Calculated properties

Pt5Ni intermetallic [P-62m, hexagonal] was studied in r²SCAN, where its net moment equals 0.5 μB per atom.